We ran HSE06 hybrid DFT on WO3 (P63/mcm) and found that its calculated largest eigenvalue gap in the neighborhood of the Fermi level is 2.358 eV and its calculated ε(lowest unoccupied) − ε(highest occupied) is 2.358 eV. When WO3 (phase not stated) is measured, the band gap is 2.6 eV (direct).

When Ca2Pd3Pt3Al4 (No. 65) is calculated with DFT-LDA, the ΔE_f is -0.98 eV atom⁻¹.

When TiTaRuAl5 (No. 123) is calculated with TPSS, the cell volume per atom is 15.3 Å³/atom.

We ran r2SCAN meta-GGA on L21 TiFe2Si(110) (4.0-Å-thick slab) (remark: doubtful) and found that its largest local magnetic moment (spin contribution) is 1.957 μB.

When Cu substituting for Mg in Ba2Mg3Zn (R-3m) (1 in 12) is calculated with r2SCAN meta-GGA, the density of states N(E) averaged over approximately E_F ± 0.4 eV is 0.842 states/eV per atom.

When Sb at the Te position in SrCuTeF (No. 129) (1-in-8 replacement) is calculated with HSE06 hybrid DFT, the calculated largest eigenvalue gap in the neighborhood of the Fermi level is 1.933 eV, the calculated ε(lowest unoccupied) − ε(highest occupied) is 0.000 eV and the largest local magnetic moment (spin contribution) is 0.172 μB.

When lisiguangite (CuPtBiS3) is calculated with vdW-DF2 (remark: doubtful: it includes the strain energy of another functional's geometry), the ΔE_f is -0.41 eV atom⁻¹.

When a neutral Mg-on-La antisite (site 2 of 2) in MgLa2Y (No. 119) (36-atom supercell) is calculated with HSE06 hybrid DFT, the density of states N(E) averaged over approximately E_F ± 0.4 eV is 1.204 states/eV per atom.

We ran DFT (PBEsol) on BaNi2Si(100) (No. 59) (4.0-Å-thick slab) and found that its surface energy per unit area is 1.23 J m⁻².

We ran r2SCAN+D3(BJ) on a 2D form of RuSe2 (No. 12) (1 monolayer) and found that its ΔE_f is -0.32 eV atom⁻¹.

We ran DFT (PBEsol) on delta′-Ti2N(101) (No. 141) (7.4-Å-thick slab) and found that its calculated electronic band gap is 0.00 eV.

We ran r2SCAN+D3(BJ) on a 2D form of TaMoS4 (No. 51) (2-layer stack) and found that its density of states N(E) averaged over approximately E_F ± 0.2 eV is 0.409 states/eV per atom.

We ran HSE06 hybrid DFT on the neutral In self-interstitial in Ca2InBi5 (No. 139) (32-atom supercell) and found that its density of states N(E) averaged over approximately E_F ± 0.4 eV is 0.418 states/eV per atom.

We ran r2SCAN meta-GGA on BaMg2AgSi(100) (No. 107) (6.8-Å-thick slab) and found that its workfunction is 3.43 eV.

When CaFe2SiP (No. 107) is calculated with DFT (PBEsol), the compression modulus is 121 GPa.

When Hf2N2O(010) (No. 11) (3.4-Å-thick slab) is calculated with HSE06 hybrid DFT, the E_vac − E_CBM is 2.24 eV.